DFT results

Ta4AgAu (P1) by HSE06 -> density of electronic states g(E) within roughly 0.4 eV on either side of the Fermi level 0.627 states/eV per atom